Calculations on the (11-20) surface of Ga2PSb (space group P3m1) (4.1 Å film) with LDA yield an electron affinity (EA) of 4.02 eV.
Calculations on Bi3Sb3SeS2Te6 (space group Cm) with PBE+D3(BJ) yield an average distance between Se and its 6 nearest neighbours of 3.006 Å and an average distance between S and its 6 nearest neighbours of 2.962 Å.
Calculations on a (100) slab of tetragonal gallium niobate (space group I-4m2) (slab thickness = 5.7 Å) with BLYP (remark: doubtful: it includes the strain energy of another functional's geometry) yield a surface energy of 0.60 J/m2.
Calculations on a (001) slab of monoclinic zinc metastannate (space group C2/m) (slab thickness = 22.9 Å) with PBE0+D3(BJ) yield a theoretical energy gap of 3.72 eV. In the lab, ZnSnO3 (phase not stated) shows a band gap of 3.5 eV (1e+20 carriers per cm³).
Calculations on monoclinic CuIn2 (space group C2/m) with PBEsol yield an atomic volume of 19.8 Å³/atom.
Calculations on trigonal In4TeSeS2 (space group P3m1) with PET-OMat-S+D3(BJ) (machine-learned potential) yield a shear modulus (VRH average) of 15.39 GPa, a Hill-averaged Young's modulus of 39.31 GPa, a single-crystal elastic constant C11 of 63.56 GPa, a single-crystal elastic constant C12 of 23.84 GPa, a single-crystal elastic constant C13 of 15.24 GPa and a single-crystal elastic constant C33 of 39.34 GPa.
Calculations on monoclinic Cd3HgTe4 (space group Cm) with PET-OMat-S (machine-learned potential) yield a heat of formation of -0.38 eV per atom.
With PW91, we obtain for a two-dimensional crystal of monoclinic Ge2Sb4S3Te5 (space group Pm) (1-layer) (remark: doubtful) an ionization potential of 5.31 eV.
With mBJ, we obtain for carbon at the nitrogen position in chalcopyrite beryllium silicon nitride (space group I-42d) (1 in every 16 substituted) a M_tot per cell of 1 μ_B and a maximum atom-resolved spin moment of 0.374 μ_B.
With PBE+D3(BJ), we obtain for a neutral vacant magnesium site in orthorhombic MgSn2O4 (space group Imma) (28 atoms per supercell, pure elements as reference) a formation enthalpy of 4.51 eV.
Calculations on tetragonal CaMgSe2 (space group P4/mmm) with PBEsol yield a CBM effective mass of 0.28 m₀.
Calculations on a neutral Bi vacancy (next to 1 Ga and 3 In) in InGa2Bi3 (space group P3m1) (24-atom cell, from the pure elements) with PBE (remark: doubtful) yield a formation enthalpy of 1.40 eV.
Calculations on cubic HfZr3N4 (space group Pm-3m) with PET-OMAD-S (machine-learned potential) yield a compression modulus of 249 GPa.
Calculations on monoclinic Ga2Al2N3P (space group Cm) with LDA (remark: doubtful) yield an electronic DOS in a window of about ±0.4 eV centered on the Fermi energy of 0.034 states/eV per atom.
Calculations on a (11-20) slab of rhombohedral Zn2SSe (space group R3m) (slab thickness = 5.9 Å) with HSE06@PBE yield a theoretical energy gap of 3.15 eV.
With PBEsol, we obtain for a (001) slab of rock salt cesium bromide (slab thickness = 14.4 Å) an average nearest-neighbor distance of 3.563 Å, a film thickness (nucleus to nucleus) of 10.75 Å and a minimum interatomic distance of 3.555 Å.
With PBEsol, we obtain for a (100) slab of alpha-LiSiNO (slab thickness = 7.8 Å) an electron affinity (EA) of 2.50 eV.
With PBE, we obtain for a (110) slab of body-centered cubic vanadium (slab thickness = 8.5 Å) an electronic DOS in a window of about ±0.2 eV centered on the Fermi energy of 1.627 states/eV per atom.
Calculations on a two-dimensional crystal of gallium nitride with vdW-DF-cx yield a highest phonon frequency at q = 0 for the cell used in the calculation of 802.5 cm^-1.
With PBE, we obtain for aluminum at the gallium position in CuAu-ordered Ga2SbAs (space group P-4m2) (1 in every 16 substituted) a substitution energy E_sub of -0.12 eV.
With ADP (force field), we obtain for a (111) slab of bcc tantalum (slab thickness = 12.5 Å) a surface energy of 3.24 J/m2. Experimentally, Ta (bcc, Im-3m) has a mean surface energy of 2.8 J/m².
Calculations on a (11-20) slab of wurtzite indium antimonide (slab thickness = 9.2 Å) with r2SCAN yield an ionization potential of 4.99 eV. Experiment gives InSb (F-43m) an ionisation energy of 4.8 eV (photoemission threshold).
Calculations on the (100) surface of NbMo5 (space group P2/m) (5.5 Å film) with PBEsol (remark: doubtful: it includes the strain energy of another functional's geometry) yield a surface energy of 3.53 J/m2.
With PBE, we obtain for trigonal Zr6CO (space group P312) (remark: doubtful: it includes the strain energy of another functional's geometry) a formation energy referenced to the P6322 phases of Zr3O and Zr3C of -28.55 meV atom⁻¹.
With PBE, we obtain for a (110) slab of tetragonal Li2ClF (space group P4/mmm) (slab thickness = 7.2 Å) (remark: doubtful: the cells may differ in a second way, such as a distortion that only some of them made, so their differences needn't come from the stated change) an ionization potential of 7.33 eV.
Calculations on a neutral vacant cadmium site (site 1 of 2) in rhombohedral Cd3Zn2O5 (space group R-3m) (supercell size: 30 atoms) with vdW-DF-cx yield an electronic DOS in a window of about ±0.4 eV centered on the Fermi energy of 0.350 states/eV per atom.
Calculations on a (001) slab of rock salt potassium iodide (slab thickness = 10.5 Å) with PBEsol yield a surface energy of 0.10 J/m2. When the (001) surface of KI (Fm-3m) is measured, the surface energy is 0.139 J/m² ((001) face, extrapolated to 0 K, cleavage or contact angle).
With PBEsol, we obtain for a neutral titanium antisite on the gallium site in L10 TiGa (Ga-rich case, periodic cell with 32 atoms) a formation enthalpy of 2.26 eV.
Calculations on a (001) slab of monoclinic HfTiSi4 (space group C2/m) (slab thickness = 21.7 Å) with rev-vdW-DF2 yield an electronic DOS in a window of about ±0.2 eV centered on the Fermi energy of 0.220 states/eV per atom.
With PBE, we obtain for a (001) slab of rock salt yttrium antimonide (slab thickness = 9.3 Å) an electronic DOS in a window of about ±0.2 eV centered on the Fermi energy of 0.121 states/eV per atom.
Calculations on a two-dimensional crystal of trigonal Zn2PBr (space group P3m1) (4L) with r2SCAN+D3(BJ) yield an average nearest-neighbor distance of 2.351 Å, a separation of the outermost nuclei along the surface normal of 24.21 Å and an avg. interlayer spacing of 6.851 Å.
With rev-vdW-DF2, we obtain for a two-dimensional crystal of orthorhombic WMoTe4 (space group Pmma) (1-layer) a theoretical energy gap of 1.11 eV.